Simulation summary

According to r2SCAN meta-GGA, the (100) BiZrY surface (P4/nmm, #129) (8.6 Å thin film) has a surface energy of 1.26 J/m2.

At the DFT (PBEsol) level, the (110) PdMoTiZr surface (F-43m, #216) (4.5 Å thin film) shows a surface energy of 2.00 J/m2.

According to HSE06 hybrid DFT, the (100) Ga2Co2Y surface (I4/mmm, #139) (6.0 Å thin film) (remark: doubtful: it includes the strain energy of another functional's geometry) has a surface energy of 2.05 J/m2.

According to DFT (PBEsol), the (11-20) surface of Cs2KI3 (P-3m1) (7.9 Å film) has a surface energy of 0.16 J/m2.

At the MACE-MPA-0 (machine-learned potential) level, the (010) IrMg2Ca surface (Cmcm, #63) (10.2 Å thin film) shows a surface energy of 0.55 J/m2.

According to HSE06 hybrid DFT, the (11-20) AlGa4N2As3 surface (R3m, #160) (7.3 Å thin film) (remark: doubtful: it includes the strain energy of another functional's geometry) has a surface energy of 0.06 J/m2.

According to DFT-LDA, the (100) surface of perovskite YGaO3 (Pnma) (11.1 Å film) (remark: doubtful: it includes the strain energy of another functional's geometry) has a surface energy of 1.58 J/m2.

According to MACE-MPA-0 (machine-learned potential), the (010) Cu5AuPt6 surface (Immm, #71) (10.9 Å thin film) has a surface energy of 1.77 J/m2.